## SiO<sub>2</sub>(101) (α-cristobalite, 4.9 single silanols/nm²), band of the rock of CH3 bonded to C (mixed with the rock of CH3 bonded to N; the highest in wavenumber of 3 such; 5 modes per cell) at the reacting site after the step O-H* + Hf(NEtMe)4 → O-Hf(NEtMe)3* + HNEtMe, 1.6 nm² cell
r²SCAN+rVV10 results
remark: such values missed their lab check in r2SCAN+rVV10; the product may have lower forms
intensity-weighted mean harmonic frequency: 1075 cm-1

## β-Si3N4(0001) with 6.0 NH2 and 6.0 NH per nm², band of the antisymmetric N-H stretch of weakly hydrogen-bonded NH2 bonded to Si (5 modes per cell) at the reacting site before the step N-H* + Hf(NMe2)4 → N-Hf(NMe2)3* + HNMe2, 1.5 nm² cell
DFT (PBEsol) results
remark: such values missed their lab check in r2SCAN+rVV10
intensity-weighted mean harmonic frequency: 3509 cm-1

## NH<sub>2</sub>/H-terminated Si(100)-(2×1) (one of each per dimer, all NH<sub>2</sub> on the same side of the dimer row), band of the Si-H stretch of SiH bonded to three Si (one mode per cell) at the reacting site after the step N-H* + SiMe3(NMe2) → N-SiMe3* + HNMe2, 1.2 nm² cell
r²SCAN+rVV10 results
remark: the product may have lower forms
harmonic frequency ω: 2149 cm-1
anharmonic vibrational frequency in the Morse approximation: 2069 cm-1
harmonic vibrational frequency upon H-to-D isotopic substitution: 1545 cm-1

## hydroxylated m-HfO<sub>2</sub>(-111) with 2.3 terminal and 2.3 bridging OH groups per nm², band of the rock of CH3 bonded to C (mixed with the twist of CH2 bonded to C and Zn; wag of CH2 bonded to C and Zn; the lower in wavenumber of 2 such; 2 modes per cell) at the reacting site after the step O-H* + ZnEt2 → O-ZnEt* + C2H6, 1.3 nm² cell
r²SCAN+rVV10 results
remark: such values missed their lab check in r2SCAN+rVV10; the product may have lower forms
intensity-weighted mean harmonic frequency: 935 cm-1
harmonic vibrational frequency upon H-to-D isotopic substitution: 687 cm-1

## 4H-SiC, oxygen dopant on a carbon site adjacent to a sulfur dopant on a carbon site (OC–SC), 4H polytype, charge +2, C1 symmetry, local vibrational mode: the only one, in a phonon gap
PBEsol at r²SCAN's lattice results
remark: its lab check passed, but had no case like this
harmonic frequency ω: 658 cm-1